formula; system; theory; remark; average high-frequency dielectric constant ε_∞
polar o-Hf₀.₇₅Zr₀.₂₅O₂ with 6.25% of the cations replaced by Gd and 1.56% of the O sites left vacant as compensation; fully relaxed, single Hf₂₃Zr₇Gd₂O₆₃ SQS; PBEsol; not checked against measurements; 5.16
tetragonal (P42/nmc) HfO2 with Sc on 12.5% of the cation sites and W on 6.25% of the cation sites; stress-free, one quasi-random Hf26Sc4W2O64 cell; HSE06; "not checked against measurements; the tetragonal cell is distorted, and is tetragonal only on average"; 4.48
polar Pca2₁ phase of ZrO₂ with 6.25 cat.% V and N on 3.12% of anion sites; fully relaxed, single Zr₃₀V₂O₆₂N₂ SQS; PBEsol; not checked against measurements; 5.74
tetragonal P42/nmc Hf₀.₅Zr₀.₅O₂ with Ho substituting 18.8% of the cation sites and charge-compensating vacancies on 4.69% of the O sites; fully relaxed, single Hf₁₃Zr₁₃Ho₆O₆₁ SQS; r²SCAN+rVV10; "not checked against measurements; the tetragonal cell is distorted, and is tetragonal only on average; nearer to cubic than to tetragonal"; 4.75
polar orthorhombic (Pca21) ZrO2 with Al on 3.12% of the cation sites and H on 1.56% of the anion sites; stress-free, one quasi-random Zr31AlO63H cell; PBEsol; not checked against measurements; 5.49
monoclinic (P21/c) Hf0.5Zr0.5O2 with Si on 6.25% of the cation sites and Ce on 6.25% of the cation sites; stress-free, one quasi-random Hf14Zr14Si2Ce2O64 cell; r²SCAN+rVV10; "not checked against measurements; the monoclinic phase is strongly distorted"; 4.73
tetragonal P42/nmc Hf₀.₅Zr₀.₅O₂ with Pr substituting 18.8% of the cation sites and charge-compensating vacancies on 4.69% of the O sites; fully relaxed, single Hf₁₃Zr₁₃Pr₆O₆₁ SQS; HSE06; "not checked against measurements; the tetragonal cell is distorted, and is tetragonal only on average; the cell is held, and may deform if free; nearer to cubic than to tetragonal"; 4.45